Within r2SCAN+rVV10, a single Cu adatom on Al(111) with Zn in a quarter of its top layer (remark: not checked against measurements; the added element's arrangement is assumed) is found to have a hopping diffusion barrier in the easiest direction of 0.171 eV and a barrier for exchange with a surface atom of 0.100 eV.
Within ωB97M-V//ωB97X-D3(BJ), the vapor-phase oxidative addition (OA) step Mo(CH2CHCHCH2)2 + CH3CH2I → Mo(CH2CHCHCH2)2(C2H5)I is found to have a Eckart tunneling factor at the highest transition state (100 °C, singlet path) of 1, a Eckart tunneling factor at the highest transition state (200 °C, singlet path) of 1, a Eckart tunneling factor at the highest transition state (300 °C, singlet path) of 1 and a Eckart tunneling factor at the highest transition state (400 °C, singlet path) of 1.
the O interstitial near the amorphous Al2O3/bixbyite In2O3(001) interface (2.7 Å into amorphous Al2O3 from interface 2, bonded to 1 Al + 1 In + 1 O at charge +2 and to 2 Al + 2 In at charge -2) was studied in r2SCAN (remark: one site in one model; one charge is only metastable; includes a wider rearrangement of the stack; the defect moves or rebonds away from this site; not converged with the cell's size; its depth differs with its charge; the same calculation in HSE06 missed its lab check), where its transition level above valence band of bixbyite In2O3 (0/-2) equals 1.82 eV and its transition level above valence band of bixbyite In2O3 (-1/-2) equals 2.00 eV.
Cl bound to the Ti vacancy in tetragonal Ti2CN in I41/amd (Cl coordinated by 5 Ti, 4 C and 5 N, host C shifted off its lattice sites) was studied in r2SCAN, where its Bader charge of Cl equals -0.79 e and its Bader volume of Cl equals 16.3 Å³.
the gas-phase oxidative addition RhCl3 + GeH4 → RhH(GeH3)Cl3 was studied in transition-state theory with Eckart tunneling on ωB97M-V//ωB97X-D3(BJ) (remark: this method missed its lab check on rates; a ground state's spin is unsure; part of the path wasn't followed, so the barrier may be higher; overstated, as the saddle lies below the reactants; may be far slower at low pressure), where its log10 of the rate constant in cm³ molecule⁻¹ s⁻¹ (100 °C, high-pressure limit) equals -9.7, its log10 of the rate constant in cm³ molecule⁻¹ s⁻¹ (200 °C, high-pressure limit) equals -10.2, its log10 of the rate constant in cm³ molecule⁻¹ s⁻¹ (300 °C, high-pressure limit) equals -10.7 and its log10 of the rate constant in cm³ molecule⁻¹ s⁻¹ (400 °C, high-pressure limit) equals -11.0.
Within PBEsol on HSE06 geometries, the F–vacancy complex (FO–VO) in A-lanthanum sesquioxide (charge -1, spin 1, on the O site with 6 La at a mean 2.73 Å and the O site with 4 La at a mean 2.39 Å, about Cs symmetry, nucleus: La with 7 O at 2.32 to 2.75 Å, 6.62 Å from the atom with the most spin, mean of 2 alike) (remark: hardly checked against measurements for such a metal; the orbital term is left out, and may be large; the isotropic part lacks core polarization) is found to have an isotropic ¹³⁹La hyperfine coupling a of 8.52 MHz and an axial ¹³⁹La hyperfine coupling b (A∥ = a + 2b) of -0.17 MHz.
A surface O atom (bonded to H and Sn, and to Zn of the adsorbate; 0.1 Å above the adsorbate-free surface's top heavy atom) beside the adsorbed product of the step O-H* + ZnEt2 → O-ZnEt* + C2H6 on hydroxylated rutile SnO2(110) with 4.7 terminal and 4.7 bridging OH per nm² (surface concentration Γ = 0.78 nm⁻²) was studied in r2SCAN ΔSCF on r2SCAN+rVV10 geometries (remark: its lab check passed, but had no case like this; the product may have lower forms), where its core-level O 1s binding energy (from the vacuum level of the adsorbate-free surface, calibrated to one measured line) equals 537.57 eV, its core-level O 1s binding-energy shift (relative to the substrate's own line) equals 1.56 eV, its initial-state part of the O 1s shift (relative to the substrate's own line) equals 0.54 eV and its final-state (screening) part of the O 1s shift (relative to the substrate's own line) equals 1.02 eV.
gaseous HfHF2 (name: difluorohydridohafnium) was studied in binary-encounter-Bethe (BEB) theory on G0W0 levels//ωB97X-D3(BJ) (remark: not checked against measurements), where its total electron-impact ionization cross section at 8 eV equals 0.00447 Å², its total electron-impact ionization cross section at 10 eV equals 0.271 Å², its total electron-impact ionization cross section at 12 eV equals 0.592 Å², its total electron-impact ionization cross section at 15 eV equals 1.26 Å², its total electron-impact ionization cross section at 20 eV equals 2.78 Å² and its total electron-impact ionization cross section at 30 eV equals 4.85 Å².
Within BEEF-vdW on rescaled rev-vdW-DF2 geometries, one Rh dopant at a first-layer Pt lattice site of the Pt(111) slab (remark: the same calculation in rev-vdW-DF2 missed its lab check on pure metals) is found to have a substitution energy (Rh taken from solid Rh, Pt returned to solid Pt) of 0.31 eV and a segregation energy (from the like site 4.6 Å deep, negative if this site is favored) of 0.35 eV.
Within r2SCAN, an O atom (bonded to 3 In; 3.10 Å from the defect) at interstitial H (charge -1; as a hydroxyl; nearest metals In at 2.6 Å, In at 2.7 Å, In at 2.7 Å, In at 3.0 Å and In at 3.1 Å) in amorphous InZnO_x (In/Zn = 5/1) (remark: not checked against measurements; a learned potential made the glass; it may ionize in a larger cell; metals trap two of the electrons, and in HSE06 such forms are almost never as stable as charge +1; includes a lasting rearrangement of the glass; without the cell's charged background, about 0.2 eV higher per unit of positive charge; with the core hole its sign may differ) is found to have an initial-state O 1s binding-energy shift (relative to its element's mean in the defect-free film) of -0.12 eV and an initial-state O 1s binding-energy shift (relative to the same atom without the defect) of 0.41 eV.
gaseous CoH2(SiH3)(PF3)3 was studied in ωB97X-D3(BJ), where its dipole moment equals 0.70 D.
Within r2SCAN+rVV10, the etch step (*Si)(*SiH)2Si• + FNO(g) → (*Si)(*SiH)2SiF + NO(g) (the dangling bond taking F from FNO) on Si(110):H (1 H per top Si) (lateral cell size: 1.25 nm²) (remark: other bonds change too; so low a frequency is only rough) is found to have a lower bound on the transition state's imaginary frequency of 101 cm-1.
Within HSE06 band edges on the r2SCAN+rVV10 line-up, (0001)-oriented wurtzite Al0.67Sc0.33N between short-circuited titanium-terminated TiN(111) electrodes (8 cation layers, zigzag-chain ordered alloy, rock-salt TiN lattice-matched to the film, abrupt monodomain, interfacial electrode metal plane at the top interface substituted by Pt, polarization directed away from the top interface) (remark: this method missed its lab check; the electrode is strained by up to 5.6%; an electrode reconstructed) is found to have an electron barrier (interface that the polarization points away from) of 2.03 eV, an electron barrier (interface that the polarization points toward) of 2.07 eV, a hole barrier (interface that the polarization points away from) of 2.20 eV and a hole barrier (interface that the polarization points toward) of 2.16 eV.
nitrogen-substituted HfO2 in the antipolar orthorhombic Pbca structure (3.12% of anion sites substituted, compensating vacancies on 1.56% of oxygen sites) (coherent with the polar phase's (111) plane at 0% biaxial strain, in its own energetically preferred orientation, Hf32O61N2 simulation cell) was studied in HSE06 on r2SCAN+rVV10 geometries (remark: not checked against measurements), where its calculated band gap (counting any defect levels) equals 4.74 eV.
Within HSE06, t-phase ZrO2 (space group P42/nmc) with 6.25 cation% Sr and 6.25 cation% W (stress-free, Zr28Sr2W2O64 SQS supercell, one configuration) (remark: not checked against measurements; the tetragonal cell is distorted, and is tetragonal only on average) is found to have a calculated band gap (counting any defect levels) of 4.50 eV.
Copper atoms randomly occupying molybdenum lattice sites in cubic molybdenum (Mo) in Im-3m (concentration of 3.0 per 100 host sites) was studied in r2SCAN on PBEsol geometries, where its rough share of the projected density of states at the Fermi level (on Mo) equals 98 % and its rough share of the projected density of states at the Fermi level (on Cu) equals 2 %.